NbCr7 in I4/mmm, No. 139
functional: r2SCAN-L
electronic DOS in a window of about ±0.2 eV centered on the Fermi energy: 0.662 states/eV per atom

ScInZr2B4 in Cmmm
functional: r²SCAN
electronic DOS in a window of about ±0.2 eV centered on the Fermi energy: 0.628 states/eV per atom

WIrO4 in Cmmm
functional: mBEEF
electronic DOS in a window of about ±0.2 eV centered on the Fermi energy: 0.235 states/eV per atom

Hf2ZrAgN in P4/mmm, No. 123
functional: optB88-vdW
electronic DOS in a window of about ±0.2 eV centered on the Fermi energy: 0.498 states/eV per atom

Ti2AlN MAX phase, [1-100] axis strained uniaxially by -1%
functional: HISS
electronic DOS in a window of about ±0.2 eV centered on the Fermi energy: 0.335 states/eV per atom
energy relative to the unstrained structure: 1.389 meV/atom
σ (uniaxial, tension positive): -3.513 GPa

YCuInGa4 in P4/mmm
functional: GGA-PBEsol
electronic DOS in a window of about ±0.2 eV centered on the Fermi energy: 0.388 states/eV per atom
Hill-averaged shear modulus G_H: 30.14 GPa
Young's modulus (Voigt–Reuss–Hill average): 80.08 GPa
single-crystal elastic constant C11: 118.2 GPa
single-crystal elastic constant C12: 54.41 GPa
single-crystal elastic constant C13: 53.80 GPa

SrCd2Bi2 in P-3m1
functional: HSE06
electronic DOS in a window of about ±0.2 eV centered on the Fermi energy: 0.036 states/eV per atom
Hill-averaged shear modulus G_H: 17.13 GPa
Young's modulus (Voigt–Reuss–Hill average): 44.32 GPa
Voigt-Reuss-Hill Poisson ratio ν_VRH: 0.294
longitudinal sound velocity v_l (polycrystalline): 2.815 km/s
isotropic aggregate V_S: 1.521 km/s

RuPt in Pmmn, No. 59
functional: GGA-PBEsol
electronic DOS in a window of about ±0.2 eV centered on the Fermi energy: 0.975 states/eV per atom
average band velocity magnitude at E_F: 4.468 10⁵ m/s
direction-averaged Drude plasma frequency: 6.980 eV
directionally averaged resistivity–mean free path product: 6.069 10⁻¹⁶ Ω m²